Simulation summary

formula  space group  system  method  result
beta-Ta2N  -  (11-21)-oriented surface  r2SCAN  H adsorption energy (r2SCAN) -1.30 eV; ΔE_ads(OH) at the r²SCAN level -2.225 eV; r2SCAN adsorption energy of H relative to that of OH 0.92 eV
RuIr2  Immm  (010)-oriented surface  r2SCAN  surface energy σ 3.23 J m⁻²
Ca8TaNb7O24(O2)4  P1  -  r2SCAN  crystal density 4.08 g/cm^3; energy relative to competing phases 68 meV/atom; cohesive energy Ec 6.23 eV atom⁻¹
211 MAX phase V2AlC  -  (20-21)-oriented surface  r2SCAN  surface energy σ 2.44 J m⁻²
zincblende GaP  F-43m  neutral Ga vacancy defect (Vac_{Ga})  r2SCAN  total magnetic moment difference (cell with one vacancy minus perfect cell) 1.96 Bohr magnetons
famatinite-type Ga3AlAs4  -  (211)-oriented surface  r2SCAN  surface energy σ 0.89 J m⁻²
Ca2NiRh3  R-3m  (01-12) surface, no spin  r2SCAN  work function 3.49 eV
SrAcTl2  Fm-3m  -  r2SCAN  crystal density 8.73 g/cm^3; energy relative to competing phases 8 meV/atom; cohesive energy Ec 2.88 eV atom⁻¹; DOS(EF) 0.72 per eV per atom
stannite Cu2HgSnS4  -  face: (0 0 1)  r2SCAN+rVV10, with faces that a learned potential relaxed and DFT didn't  E_f (5 nm NP, from slabs relaxed by MLIP, not DFT) -0.294 eV atom⁻¹
Li17RhTa18O36  P-3m1  -  HSE06  theoretical energy gap 2.56 eV
CaTeO3  P2_1  -  r2SCAN+rVV10  theoretical energy gap 3.28 eV
Ti3SnO8  Cmmm  element: O, face: (0 1 0)  r2SCAN  surface V_O formation energy 3.23 eV